DFT results

We ran transition-state theory on r2SCAN+rVV10 on the etch step Br2(g) → Br (on a further Si and a further Si) + Br (on a further Si), with the surface's Si-Si parted (the first reaction of Br2 near the Si-Si back bond of (*Si)2SiBr2; once the site has reacted with 1 HBr) on H/Si(100)-(2×1) with H-Si-Si-H dimers (computational cell spanning 1.18 nm² in the surface plane) (remark: this method missed its lab check on barriers; a lower path may exist; another bond may react more easily) and found that its log10 of the rate of crossing the barrier in s⁻¹ (from the gas at 1 Torr, per free site, 25 °C) is -0.2, its log10 of the rate of crossing the barrier in s⁻¹ (from the gas at 1 Torr, per free site, 250 °C) is 0.6, its log10 of the rate of crossing the barrier in s⁻¹ (from the gas at 1 Torr, per free site, 600 °C) is 1.2, its log10 of the rate constant of crossing the barrier in s⁻¹ (from the adsorbed state, 25 °C) is 4.2, its log10 of the rate constant of crossing the barrier in s⁻¹ (from the adsorbed state, 250 °C) is 7.5 and its log10 of the rate constant of crossing the barrier in s⁻¹ (from the adsorbed state, 600 °C) is 9.2.